Calculated properties

amorphous phase of In-Ga-Zn-O with 3:1:1 cation stoichiometry, O atom (bonded to 2 In, 1 Ga and 2 Zn; 3.61 Å from the defect) at interstitial H (charge +1; as a hydroxyl; nearest metals In at 2.4 Å, Zn at 2.5 Å, Zn at 2.6 Å, In at 2.6 Å and In at 2.6 Å); HSE06 on r2SCAN geometries (remark: such values missed their lab check; a learned potential made the glass); quadrupole coupling C_Q of ¹⁷O: -1.78 MHz
single Ir adatom at an A-type step on Ir(111) with Co in every other edge site; transition-state theory on r2SCAN+rVV10 with PBEsol's prefactor (remark: this method missed its lab check on barriers; the adatom is metastable, as it's lower once it enters or rearranges the surface; the added element's arrangement is assumed; the prefactor is assumed, and may be tenfold off); rate per path of descending the step by exchange (25 °C): 2.3e+09 s⁻¹
fluorine-covered α-cristobalite SiO₂(101) at 4.9 F atoms/nm², etch step (*O)3SiF + CF3(g) → (*O)2SiF(CF3) + *O• (CF3• breaking the Si-O back bond, from the Si side), 1.63 nm² cell; r2SCAN+rVV10 (remark: charges from the smooth valence density); total Bader charge of the atoms that came from the gas (at the transition state): -0.73 e; total Bader charge of the atoms that came from the gas (with the products adsorbed): -0.72 e
splitting of Ge(OH)₃-OSiH₃ (model cluster for the oxide of SiGe) at its Ge–O bond with HF₂⁻ as the etchant in aqueous medium, no further explicit waters, etchant at 1 mol/L, associative path; DLPNO-CCSD(T)/CBS//B3LYP-D4 plus ωB97M-V/SMD solvation (remark: this method missed its lab check; the change with temperature is unreliable; with so few waters the barrier may be far off); log10 of the Eyring rate per bond in s⁻¹ (80 °C, 1 mol/L of etchant): 7.4
bare Al(111), surface Al atom (bonded to 9 Al, and to Ru of the adsorbate; 0.1 Å above the adsorbate-free surface's top heavy atom) beside the adsorbed product of the step RuCp2 → Ru(C5H5)* + C5H5*, coverage 0.91 per nm²; RPBE ΔSCF on r2SCAN+rVV10 geometries (remark: its lab check passed, but had no case like this; the product may have lower forms); core-level Al 2p3/2 binding energy (from the Fermi level, calibrated to one measured line): 72.76 eV; core-level Al 2p3/2 binding-energy shift (relative to the substrate's own line): 0.12 eV
4H-SiC, V(Si)–Al(Si) complex, on the hexagonal site of Si and the quasi-cubic site of Si, net spin 1 μB at charge 0 and 2 μB at charge -1, in a metastable form at charge 0; DD-r2SCAN (remark: the same atoms are lower as another defect; may be a broken-symmetry spin state; the spin is unsure; the pair isn't bound at some charges); mass-weighted displacement ΔQ between the charge states (0/-1): 0.91 amu^½ Å; largest displacement of an atom between the charge states (0/-1): 0.19 Å
Ge(111), with one H on each top Ge atom, etch step (*Ge)GeCl3 + HF(g) → *GeH + GeCl3F(g) (HF breaking the last Ge-Ge back bond), 1.25 nm² cell; r2SCAN+rVV10; length of the new Ge-H bond in the product: 1.54 Å
rock salt GaN with Be on 12.5% of the cation sites and Hf on 12.5% of the cation sites, stress-free, one quasi-random Ga36Be6Hf6N48 cell; r2SCAN+rVV10; effective coordination number of N: 4.8; mean bond length of N: 2.044 Å
Hf-site Al near the a-HfO₂/a-Al₂O₃ interface, 1.1 Å into the amorphous HfO2 from interface 2, at a site bonded to 6 O; r2SCAN (remark: one site in one model; shallow levels aren't counted; includes a wider rearrangement of the stack); stable charge with the Fermi level at the VBM of amorphous HfO2: 1 e; stable charge with the Fermi level at the CBM of amorphous HfO2: -1 e
rutile SnO₂, vacancy-mediated S diffusion on the O sublattice, path: the lowest for long-range travel along one line, charge +2; r2SCAN (remark: a rival form or path lies close; not checked against measurements); migration volume (positive if pressure raises the barrier): -0.5 Å³; slope of the migration barrier with tensile biaxial strain in the (001) plane: 82 meV/%; slope of the migration barrier with tensile strain under uniaxial stress along [100] (minimum over orientations): -65 meV/%; slope of the migration barrier with tensile strain under uniaxial stress along [100] (maximum over orientations): 98 meV/%
V2N (P-31m), interstitial Ga; r2SCAN (remark: not checked against measurements); solution energy (against bulk Ga): 4.98 eV
amorphous phase of In-Ga-Zn-O with 2:1:1 cation stoichiometry, In atom (with a share of the trapped electrons; neighbours O at 2.10, 2.14, 2.23 and 2.36 Å; nearest metal In at 2.86 Å; 3.39 Å from the defect) at interstitial H (charge -1; as a hydroxyl; nearest metals Zn at 2.6 Å, Ga at 2.7 Å, In at 2.7 Å, In at 2.7 Å and Zn at 3.1 Å); LAK on r2SCAN geometries (remark: such values missed their lab check, which had only other elements; a learned potential made the glass; it may ionize in a larger cell; metals trap two of the electrons, and in HSE06 such forms are almost never as stable as charge +1); quadrupole coupling C_Q of ¹¹⁵In: -278 MHz; field-gradient asymmetry η: 0.32
In vacancy near the interface of Al₂O₃ on cation-terminated In₀.₅Ga₀.₅As(001), 0.3 Å into the In0.5Ga0.5As from interface 2, the lower cation-terminated (001) face of In0.5Ga0.5As against Al2O3, at a site bonded to 2 As + 3 O; HSE06 (remark: one site in one model; this method missed its lab check); isotropic As-75 hyperfine coupling of the atom with the most spin (charge state -2): 747.9 MHz
Mo(100) slab, initially bare, with Br surface coverage of 7.6 atoms per square nanometre, removal of one surface atom as Mo(g), 0.79 nm² cell; RPBE//r2SCAN+rVV10 (remark: not checked against measurements; an upper bound; r2SCAN+rVV10's magnetism here may be an artefact); removal energy (at the easiest site found, with any ligands taken from the surface): 6.04 eV
tetragonal ZrAl₃ (I4/mmm, #139), freestanding 5.38-nm-thick (001)-oriented thin film, D023 structure, 37 atomic layers, both faces Al-terminated and cut 2.14 Å above the next Al/Zr layer; RPBE on rescaled r2SCAN geometries; density of states at the Fermi level: 0.324 states/(eV atom)
β-Ga₂O₃, K(Ga), charge -1, spin 1/2, on the Ga site with 6 O at a mean 2.00 Å, about C1 symmetry, nucleus: K with 7 O at 2.29 to 2.99 Å, part of the defect, 2.35 Å from the atom with the most spin; PBEsol on HSE06 geometries (remark: this charge is never the stable one); quadrupole coupling eQVzz/h of ³⁹K: 6.37 MHz; net spin on the atom (in its Voronoi cell): 0.027 electrons
surface reaction N₂H₄(ads) + Br(ads) → NH₂NH(ads) + HBr(ads) on Mo/N-terminated β-Mo₂N(001); rev-vdW-DF2 (remark: not checked against measurements); reaction energy (each species adsorbed separately): 1.56 eV
hexagonal Os (P6₃/mmc, #194), F–vacancy complex, F next to 3 Os, including the vacancy's formation, F taken from HF with release of H2; r2SCAN+rVV10 on rescaled r2SCAN geometries (remark: not checked against measurements); solution energy (without zero-point energy): 5.80 eV; solution energy (with zero-point energy from r2SCAN): 5.74 eV
aqueous-phase reaction of OH⁻ with SiF₃-SiH₂SiH₃ (Si cluster model) that breaks the Si-Si bond, 3 further explicit waters, etchant at 1 mol/L, associative path; ωB97M-V/C-PCM//B3LYP-D4 (remark: this method missed its lab check; the change with temperature is unreliable); log10 of the Eyring rate per bond in s⁻¹ (80 °C, 1 mol/L of etchant): 4.0
MeCp-precovered Ru(0001) (1.9 ligands/nm²) with adsorbed CH₂, 1.59 nm² cell; r2SCAN+rVV10//rev-vdW-DF2 (remark: the same calculation in rev-vdW-DF2 missed its lab check on clean surfaces; the clean surface's cell may differ in width); change in adsorption energy from the clean surface (positive if weaker): 0.12 eV
aqueous conversion of [VO(C6H4O2)(OH)2(H2O)]⁻ (distorted octahedral, singlet, ligand bound by 2 phenolic O) to [VO2(C6H5O2)(OH)]⁻ (tetrahedral, singlet, ligand bound by 1 phenolic O, protonated at phenolic O), balanced by liquid water; ligand, in any protonation state: catecholate; LC-ωPBE-D3(BJ)/SMD//B3LYP-D4 with no outer waters (remark: not checked against measurements); standard Gibbs energy change at 25 °C: -27.5 kJ/mol
β-Si₃N₄(101̄0) with NH₂ and NH coverages of 4.5 and 4.5 nm⁻², etch step (*N)2SiF2 + HCl(g) → (*N)SiClF2 + *NH (HCl breaking the Si-N back bond; once the site has reacted with 1 HF), 1.32 nm² cell; r2SCAN+rVV10 (remark: the saddle covers only a later part of the step); Si-Cl distance at the transition state (a bond that the reaction forms): 2.26 Å; N-H distance at the transition state (a bond that the reaction forms): 1.04 Å; Cl-H distance at the transition state (a bond that the reaction breaks): 2.09 Å; Si-N distance at the transition state (a bond that the reaction breaks): 2.21 Å
six-coordinate site of α-AlF₃(011̄2), reaction Al(CH3)2* + F* → Al vacancy + AlF(CH3)2(g) at a top Al atom (originally bonded to 6 F), 1.92 nm² cell; rev-vdW-DF2//r2SCAN+rVV10 (remark: not checked against measurements); desorption energy of the etch product: 3.49 eV
ZrN(100) slab, initially bare, with F surface coverage of 28.6 atoms per square nanometre, reaction 1/2 F2(g) → F(surface), 0.84 nm² cell; r2SCAN+rVV10 (remark: not checked against measurements; a rebuilt layer, which a real surface needn't reach; its electronic state is in doubt; the slab may be too thin); mean reaction energy (from zero up to this coverage): -4.33 eV; mean reaction energy (from 19.1 per nm² up to this coverage): -3.82 eV